## one adsorbed Co atom on a (111)-oriented Ag substrate compressed by 1.5% along both in-plane directions
r²SCAN+rVV10 results
shortest adatom–Ag bond length at the global-minimum site: 2.56 Å
height above the topmost atom of the clean surface at the most stable adsorption site: 1.91 Å
Bader charge at the most stable site: 0.22 e
absolute Hirshfeld spin moment of the adatom at its most stable site: 2.14 Bohr magnetons
ΔE(hcp − fcc): 0.003 eV